## ordered In0.375Ga0.625Se0.5S0.5 (space group P1), O_i× center, 32-atom cell, from the pure elements
LDA results
remark: doubtful: it includes the strain energy of another functional's geometry
defect formation enthalpy ΔHf: -2.0 eV

## Zr-Ir-In compound ZrIr2In (space group I4/mmm)
HSE12s+SOC results
theoretical Eg: 0.0 eV

## zirconium tin sulfide (ZrSnS4) (space group Pmn21), ultrathin sheet, 1 layer
rev-vdW-DF2 results
ionization potential (IP): 6.7 eV

## Ru-Ni-Al compound RuNi4Al5 (space group P4/mmm), (110) surface plane, 8.3 Å film
HSE06 results
remark: doubtful: it includes the strain energy of another functional's geometry
surface energy per unit area: 1.9 J/m2